DFT results

Co21B6Sb2 (space group Fm-3m), 121Sb Mössbauer spectrum by r2SCAN meta-GGA → isomer shift against InSb (Sb) 3.11 mm/s, quadrupole coupling (Sb) 0.00 mm/s